crystal; space group; theory; result
α-cesium antimony chloride; P-3m1; r²SCAN+rVV10; "mass density 3.55 g/cm^3; decomposition energy (negative if stable) -17 meV/atom; E_coh 3.13 eV/atom"
boron subphosphide; R-3m; G₀W₀@r²SCAN; "minimum direct band gap E_g (G0W0 on r2SCAN) 3.63 eV; G₀W₀/r²SCAN gap difference E_g(direct) − E_g(fundamental) 0.27 eV"